First-principles data

SCAN run on Pd₃PtSiGe₃ [Pm] (remark: doubtful: it includes the strain energy of another functional's geometry) finished: formation energy = -0.6 eV per atom
rev-vdW-DF2 run on GaBAs₂ [P6̄m2] finished: mean atomic volume = 23 Å³ per atom
PBE run on Al₄NiRhRu₂ [R3̄m] finished: a = 4.205 Å, c-axis lattice parameter = 20.59 Å, theoretical density = 7.452 g cm⁻³, mean NN distance = 2.546 Å, minimum first-shell distance around Rh = 2.579 Å, maximum distance from Rh to its first-shell neighbors = 2.580 Å
PBEsol run on Ga2InP3 [P3m1], -0.75% biaxial strain in the (0001) plane finished: electron effective mass m* = 0.09 m0
PBEsol run on Nb₂CN [P4/nmm], +3% uniaxial strain along [001] finished: calculated energy band gap = 0.0 eV
PBEsol run on TaSi₅C₃Ge₃ [Cm] finished: DOS within ~0.4 eV of EF = 0.320 states/eV per atom
PBEsol run on zinc dichloride, nanosheet, on the lattice of NiCl2 finished: calculated energy band gap = 4.6 eV
PET-OMat-S (machine-learned potential) run on ordered Mg₀.₇₅Zn₀.₂₅Se [R3̄m] (remark: without LO-TO splitting) finished: maximum zone-center phonon frequency (no LO-TO splitting) = 320 cm^-1
rVV10 run on InGaSe2 [R3m] (remark: without LO-TO splitting) finished: maximum zone-center phonon frequency (no LO-TO splitting) = 249 cm^-1
PBE run on PtRb₂S₂ [Immm], -3.6% uniaxial strain along [100], other dimensions held finished: ε(0) = 9
PBEsol run on Sn₂HfSSe₅, nanosheet, +0.75% biaxial strain in its plane finished: conduction band minimum below the vacuum level = 5.6 eV
PBEsol run on La4Zr3O12 [R-3], +4.5% shear strain between [11-20] and [0001] finished: hole conductivity effective mass (directional harmonic mean) = 1.070 m0, strain energy per atom = 6.648 meV per atom, shear stress component = 3.483 GPa
PBE+D3(BJ) run on Nb2Mo2S5Se3 [P3m1] (remark: doubtful) finished: DOS within ~0.4 eV of EF = 0.384 states/eV per atom
PET-MAD-S 1.6 (machine-learned potential) run on Au₄N₃F₃ [C2] finished: mean atomic volume = 15 Å³ per atom
MACE-MPA-0 (machine-learned potential) run on Au₃Be₄Cd [R3] finished: incompressibility = 147 GPa
LDA run on MgGeN2 [R-3m] finished: mean atomic volume = 9 Å³ per atom